According to HSE06, Cd2CuTeO6 in No. 12 has a calculated E_gap of 2.61 eV.
At the r²SCAN level, Pt3IrCo2 in No. 65 shows a calculated E_gap of 0.00 eV.
At the r²SCAN level, In2ZnTi2 in No. 65 shows a calculated E_gap of 0.00 eV.
According to HSE06, Hg3Rb2Br8 in No. 12 has a calculated E_gap of 3.48 eV.
At the HSE06 level, Ce3Ba2S8 in No. 12 shows a calculated E_gap of 2.23 eV.
At the r²SCAN level, Li5SiP3 in No. 9 shows a calculated E_gap of 1.57 eV.
At the HSE06 level, NbNaO3 in No. 33 shows a calculated E_gap of 3.88 eV. Experimentally, NbNaO3 (Pbcm) has a band gap of 3.48 eV.
At the HSE06 level, ZnC4N2F18As2 in No. 14 shows a calculated E_gap of 8.18 eV.
At the r2SCAN+U+rVV10 level, Cu2K2RbCl6 in No. 12 shows a calculated E_gap of 0.00 eV.
At the HSE06 level, Rb2TiI4F2 in C2/m shows a calculated E_gap of 1.77 eV.
At the r²SCAN level, In3Pd6Mn in No. 11 shows a calculated E_gap of 0.00 eV.
According to r²SCAN, Zn6Pt3Sr2 in No. 189 has a calculated E_gap of 0.00 eV.